Simulation summary

We ran r2SCAN+rVV10 on the Cs2NaSbCl6 double perovskite (210) surface and found that its surface energy γ is 0.28 J/m^2. We ran r2SCAN on a neutral O vacancy in Li4Cu3Ni3Te2O16 (R32) (O-rich) and found that its formation enthalpy is 0.62 eV. When C6N4S2Cl2 (P21/c) is calculated with r2SCAN+rVV10, the atomic volume is 14.9 Å3/atom. We ran r2SCAN+rVV10 on the (201) surface plane of Ca-Pd-Bi compound CaPdBi (Pnma) and found that its electron work function is 3.51 eV.